WMoIr3Co3 (space group P-6m2, hexagonal) by DFT (PBEsol) → DOS near EF (about ±0.4 eV) 0.770 states/eV per atom, DOS spin polarization near EF 3.05 %, largest single-site spin moment (m_max) 0.512 μB
Ag4GaSn (space group C2/m, monoclinic) by BEEF-vdW → DOS near EF (about ±0.4 eV) 0.296 states/eV per atom
Ba2RuAlO6 (space group R-3m, rhombohedral), V_{Al}^{0} (site 2 of 2), 40 atoms/cell by DFT (PBEsol) (remark: not the ground state; doubtful: the moment doesn't fit the electron count, so bands are partly filled on this k-mesh) → total magnetic moment per cell 7.125 μB, largest single-site spin moment (m_max) 1.478 μB
GaAl3As2Sb2 (space group P3m1, trigonal), (11-20) surface plane, film 10.4 angstroms in thickness by DFT-LDA (remark: doubtful: it includes the strain energy of another functional's geometry) → E_surf 0.6 J/m^2
Sr2AgGa (space group Amm2, orthorhombic), (010) surface plane, film 9.1 angstroms in thickness by DFT (PBEsol) (remark: doubtful) → DOS near EF (about ±0.2 eV) 0.855 states/eV per atom
GdRu4Sn6 (space group I-42m, tetragonal), Sb_{Sn} (site 1 of 2), 8.33% Sb substitution by HSE06 hybrid DFT → DOS near EF (about ±0.4 eV) 0.372 states/eV per atom, DOS spin polarization near EF -1.80 %, total magnetic moment per cell 14.2 μB, largest single-site spin moment (m_max) 7.133 μB
gadolinium ditelluride (space group P4/nmm, tetragonal) by r2SCAN meta-GGA → DOS spin polarization near EF 1.25 %, largest single-site spin moment (m_max) 6.775 μB
KInSbH (space group R3m, rhombohedral), (11-20) surface plane, film 9.1 angstroms in thickness by r2SCAN meta-GGA → valence band maximum below the vacuum level 4.1 eV
Y4InSe3 (space group I4/mmm, tetragonal), S_{Se} (site 2 of 2), site fraction 1/15 by optB88-vdW (remark: doubtful: it includes the strain energy of another functional's geometry) → ΔE_sub -0.6 eV
Pt3S2Se2Te2 (space group P3m1, trigonal), N_{S} (site 2 of 2), site fraction 1/8 by OFR2 → DOS near EF (about ±0.4 eV) 0.278 states/eV per atom
MgSn4ZnO6 (space group Cm, monoclinic), free-standing 2D crystal, 2-layer slab by HSE06+D3 → calculated bandgap energy 2.1 eV
Sc4Cu2ZnAl (space group R-3m, rhombohedral), (11-20) surface plane, film 7.0 angstroms in thickness by r2SCAN+rVV10 → work function φ 4.0 eV